We ran PBE on PdAs2 (Pa-3) and found that its net magnetic moment μ is 0.00 μ_B/atom. When MgS₂ (No. 205) is calculated with r2SCAN, the net magnetic moment μ is 0.00 μ_B/atom. When EuPtBi (No. 216) is calculated with r²SCAN+rVV10, the net magnetic moment μ is 0.00 μ_B/atom. When Li4BeN2 (Immm) is calculated with r2SCAN, the net magnetic moment μ is 0.00 μ_B/atom. When K₃Na₃Au₂S₄ (No. 155) is calculated with HSE06, the net magnetic moment μ is 0.00 μ_B/atom. When Co₂Pd₆Pt (No. 65) is calculated with r2SCAN, the net magnetic moment μ is 0.72 μ_B/atom. When Ba₃ZnMn₂O₆ (No. 5) is calculated with HSE06, the net magnetic moment μ is 0.00 μ_B/atom. We ran PBE on ScAlN2 (R-3m) and found that its net magnetic moment μ is 0.00 μ_B/atom. We ran r2SCAN on Mo₃S₄ (No. 2) and found that its net magnetic moment μ is 0.11 μ_B/atom. When LaRhAs (No. 194) is calculated with PBE, the net magnetic moment μ is 0.00 μ_B/atom. We ran PBE on Cs₂PbSe₂ (No. 12) and found that its net magnetic moment μ is 0.00 μ_B/atom. When CsCdI₃ (caesium cadmium triiodide) (No. 62) is calculated with r2SCAN, the net magnetic moment μ is 0.00 μ_B/atom. When FeMoCl6 (R-3) is calculated with r²SCAN+U+rVV10, the net magnetic moment μ is 0.25 μ_B/atom. When Zr2TiPb (P42/mmc) is calculated with PBE, the net magnetic moment μ is 0.13 μ_B/atom. When U₂NiSb₄ (No. 115) is calculated with PBE, the net magnetic moment μ is 0.00 μ_B/atom. When K₂LaBiSe₄ (No. 10) is calculated with HSE06+D3, the net magnetic moment μ is 0.00 μ_B/atom. When Zr₂NbI₆ (No. 2) is calculated with r²SCAN+D4, the net magnetic moment μ is 0.00 μ_B/atom. When CaMn2Pt2 (I4/mmm) is calculated with r2SCAN, the net magnetic moment μ is 0.00 μ_B/atom. When MnV₂S₄ (No. 43) is calculated with r²SCAN+rVV10, the net magnetic moment μ is 0.01 μ_B/atom. We ran PBE on NaHSO4·H2O (Cc) and found that its net magnetic moment μ is 0.00 μ_B/atom. When CoPt₂O₃ (No. 5) is calculated with r²SCAN+U, the net magnetic moment μ is 0.25 μ_B/atom. When LaCo₂Zn₃ (No. 191) is calculated with PBE, the net magnetic moment μ is 0.00 μ_B/atom. We ran r²SCAN+rVV10 on WSi₂N₄ (No. 194) and found that its net magnetic moment μ is 0.00 μ_B/atom. When CsNaSe (P63/mmc) is calculated with r²SCAN+rVV10, the net magnetic moment μ is 0.00 μ_B/atom. When USb (uranium monoantimonide) (No. 166) is calculated with PBE, the net magnetic moment μ is 0.00 μ_B/atom. We ran r2SCAN on NpNiB₄ (No. 55) (remark: the magnetic order is undecided) and found that its net magnetic moment μ is 0.58 μ_B/atom. When Ba₂PI₂ (No. 12) is calculated with r²SCAN+rVV10, the net magnetic moment μ is 0.00 μ_B/atom. When Li2ZrN2 (P-3m1) is calculated with PBE, the net magnetic moment μ is 0.00 μ_B/atom. We ran r2SCAN on Sc5Cl8 (C2/m) and found that its net magnetic moment μ is 0.00 μ_B/atom. We ran r2SCAN on LiAlTe2 (P41212) and found that its net magnetic moment μ is 0.00 μ_B/atom. We ran PBE on B19 WIr (No. 51) and found that its net magnetic moment μ is 0.00 μ_B/atom. When MgZr₂H₆ (No. 164) is calculated with PBE, the net magnetic moment μ is 0.00 μ_B/atom.